Calculated properties

compound & system & functional & remark & relative energy E_rel on an interior Si lattice site (main interface site taken as zero) [eV] & E(Si site, 5th atomic layer of Si) − E(main interface site) [eV] & energy for Si-site substitution in the third atomic layer of Si with respect to the main interfacial site [eV] & E_rel (substitutional, Si atomic layer 2, main interface site = 0) [eV] & energy with respect to the main interfacial site when replacing Si in the first atomic layer of silicon [eV] & relative energy (Ge site in bulk-like Si0.5Ge0.5 vs. main interface site) [eV] \\
\hline
carbon substituted for germanium or silicon at the interface of Si0.5Ge0.5 grown on Si(110) & 1.19×10¹⁴ cm⁻² & r2SCAN meta-GGA & the alloy is an ordered stand-in & 0.09 & 0.08 & 0.07 & 0.03 & 0.00 & 0.14 \\